Simulation summary

| crystal | symmetry | case | theory | remark | result |
|---|---|---|---|---|---|
| In₂S₃ | #167 | ε = +1.5% along [0001], all other strain components zero | PET-OMat-S (machine-learned potential) | - | strain energy 1.581 meV atom⁻¹; axial stress under uniaxial loading (tensile positive) 1.473 GPa |
| SnSi₄C | #156 | -2% (0001) biaxial strain | rev-vdW-DF2 | doubtful | strain energy 6.817 meV atom⁻¹ |
| MnTe₂ | #64 | -1.6% (001) biaxial strain | rev-vdW-DF2 | - | strain energy 2.259 meV atom⁻¹; average of the two in-plane principal stresses (tension taken as positive) -0.856 GPa |
| high quartz (SiO₂) | - | ε_[0001] = +1.6%, uniaxial | non-SCC DFTB (tight binding) | - | strain energy 1.027 meV atom⁻¹; axial stress under uniaxial loading (tensile positive) 1.612 GPa |
| Sr₃Mg₂Ag₂Bi₄ | #164 | -1.2% (0001) biaxial strain | PET-OMat-S (machine-learned potential) | - | strain energy 2.576 meV atom⁻¹; average of the two in-plane principal stresses (tension taken as positive) -1.083 GPa |
| NbCr₃C₄ | #221 | under biaxial strain of -3% in the (001) plane, other dimensions fixed | PET-OMat-S (machine-learned potential) | - | strain energy 27.94 meV atom⁻¹; average of the two in-plane principal stresses (tension taken as positive) -18.16 GPa |
| ordered Sn₀.₅Si₆.₅Pb | #111 | +1.2% (001) biaxial strain | SG4 | - | strain energy 2.519 meV atom⁻¹; average of the two in-plane principal stresses (tension taken as positive) 1.478 GPa |
| ZrTi₆C₂N₅ | #8 | ε_[010] = -3%, uniaxial | GFN1-xTB (tight binding) | - | strain energy 9.264 meV atom⁻¹; axial stress under uniaxial loading (tensile positive) -11.37 GPa |
| C₄Cl₃CoO₄Si | #146 | ε = +1.5% along [11-20], all other strain components zero | r²SCAN+rVV10 | - | strain energy 0.208 meV atom⁻¹; axial stress under uniaxial loading (tensile positive) 0.229 GPa |
| CuBC₄N₄ | #215 | +1% (110) biaxial strain | DFT-r2SCAN | - | strain energy 0.346 meV atom⁻¹; average of the two in-plane principal stresses (tension taken as positive) 0.505 GPa |
| C₈H₈N₁₈O₈ | #2 | +2% (001) biaxial strain | SevenNet-0+D3(BJ) (machine-learned potential) | doubtful: it relaxed to a cell whose proportions differ from the given one's by over 8% | strain energy 0.644 meV atom⁻¹; average of the two in-plane principal stresses (tension taken as positive) 0.457 GPa |
| VRh | P4/mmm | +3.38% shear strain between [110] and [001] | CHGNet 0.3.0 (machine-learned potential) | doubtful: it relaxed to a cell whose proportions differ from the given one's by over 8% | strain energy 2.149 meV atom⁻¹; shearing stress 1.504 GPa |